Calculated properties

We ran ωB97X-D3(BJ) on the saddle point for the gas-phase Zr(OH)F3 + H2O → Zr(OH)2F2 + HF protonolysis reaction (along the singlet reaction coordinate) and found that its H-F distance (forming bond) is 1.08 Å and its H-F Mayer bond order (forming bond) is 0.59.
When the etch step (*N)2(*NH)Si(NH2) + HCl(g) → (*N)2(*NH)SiCl + NH3(g) (HCl replacing NH2) on a-Si3N4 surface at coverages of 4.3 nm⁻² for NH2 and 4.3 nm⁻² for NH (at the silicon atom originally bound to nitrogen at 1.71, 1.71, 1.81 and 1.85 Å, with the 1.71 Å bond being cleaved, 1.16 nm² slab model) is calculated with transition-state theory on RPBE//r2SCAN+rVV10 (remark: r2SCAN+rVV10 missed its lab check on barriers; a higher saddle may lie on the way; its edge-sharing tetrahedra may be unusually reactive; one patch of a glass that a learned potential made; one site of one small amorphous model; the saddle covers only a later part of the step; the surface is metastable, as it has a lower form), the log10 of the rate of crossing the barrier in s⁻¹ (from the gas at 1 Torr, per free site, 250 °C) is -8.8 and the log10 of the rate of crossing the barrier in s⁻¹ (from the gas at 1 Torr, per free site, 600 °C) is -4.3.
When the reaction Al-N + H2 → Al-H + H-N of one molecule with one Al-N bond in amorphous Al3O3N (mean over 3 typical bonds) is calculated with r2SCAN on r2SCAN+rVV10 geometries (remark: the same calculation in r2SCAN+rVV10 missed its lab check on reaction energies; a learned potential made the glass; the search is unsure in glasses with a metal; at some sites the attacked bond doesn't fully break), the reaction energy (from the free gas and the empty glass, negative if favourable) is 2.01 eV.
We ran r2SCAN+rVV10 on wurtzite-type AlN with calcium substituted on 16.7% and silicon on 16.7% of the cation sites ((0001)-oriented film at -3% epitaxial strain, biaxial, one Al32Ca8Si8N48 special quasirandom structure, uniform switching through the hexagonal layered (h-BN-type) phase) (remark: not checked against measurements) and found that its switching barrier is 610.0 meV per formula unit, its energy of the reversed state relative to the start, with the dopants left in place is -11.2 meV per formula unit and its spontaneous polarization (half the charge switched along c) is 141.6 μC/cm².
We ran r2SCAN+rVV10 on MeOH adsorbed on GaN(0001), with H on three in four of the top Ga atoms (adsorbed as the whole molecule, 0.95 per square nanometre) (remark: not checked against measurements; the slab has an unscreened polarization field) and found that its adsorption energy (negative if bound) is -1.53 eV.
We ran RPBE//rev-vdW-DF2 on the reaction SiH(CH3)3* → Si(CH3)3* + H* on Ir(111) precovered with 1.9 hfac per nm² (1.61 nm² cell, hfac: hexafluoroacetylacetonate) (remark: the clean surface's value is doubtful; the clean surface's cell may differ in width) and found that its energy of the transition state less that on the clean surface, both relative to the gas is 1.45 eV.
When ClF3 adsorbed on bare Pd(111) (coverage 0.95 per nm², reacted: split into Cl (on Pd) and 3 × F (on Pd), 3 Cl-F bonds opened) is calculated with r2SCAN+rVV10 (remark: this method missed its lab check), the reactive adsorption energy from the gas (negative if exothermic) is -6.92 eV.
When Re on Hf's site in HfSiO4 [I41/amd] is calculated with DFT-HSE06, the distance from the Re atom to its nearest neighbour, O (charge 0) is 2.03 Å, the displacement of the Re atom from the lattice site (charge 0) is 0.34 Å, the distance from the Re atom to its nearest neighbour, O (charge -1) is 2.09 Å, the displacement of the Re atom from the lattice site (charge -1) is 0.00 Å, the distance from the Re atom to its nearest neighbour, O (charge -2) is 2.09 Å and the displacement of the Re atom from the lattice site (charge -2) is 0.62 Å.